formula	symmetry	system	functional	remark	net magnetic moment [μB per atom]
(100)-oriented Ni3Rh4Ge surface	I4/mmm, no. 139	7.6 Å slab	HSE06	-	0.68
(010)-oriented MnSbS2Cl surface	Pnma, no. 62	3.8 Å slab	sX-LDA	not the ground state	1.00
ordered CsFe2Sb1.5P0.5	Amm2, no. 38	-	WC	-	0.36
SrAgVTe3	P21/m	(100) surface, 7.6 Å film	PBEsol+SOC	-	0.34
NiCo3V2	C2, no. 5	-	r2SCAN	doubtful	0.52
VTe4	P4/nbm	sheet, 1 layer	HSE06+D3(BJ)	-	0.26
MoNaF6	Fm-3m, no. 225	-	HSE06	-	0.12
(100)-oriented NiPdFe surface	I4mm, no. 107	5.2 Å slab	r2SCAN	-	1.44
FeRu2Nb	P4/mmm, no. 123	-	LDA (VWN)	-	0.99
nickel metavanadate (NiV2O6)	C2/c, no. 15	(001) facet, 8.0 Å slab	HSE06	-	0.22
NpSb	Fm-3m	(001) surface, 18.4 Å film	PBEsol+D3(BJ)-ATM	-	1.97
MnPd2Au3Ni6	Pmm2	-	BLYP	-	0.59
(010)-oriented Ga3Co6Fe surface	P21/m, no. 11	6.0 Å slab	PBEsol	-	0.98
Al2Ni2Co	-	thin (10-11)-oriented layer, slab thickness of about 9 Å, indexed in the ordered cell, Al atoms nearest the surface replaced with In	PBEsol	-	0.02
GdS2	P21/c	(001) surface, 11.6 Å film	PBEsol	-	2.33
CrNi4	I4/m	(001) surface, 3.4 Å film	PBEsol	-	0.47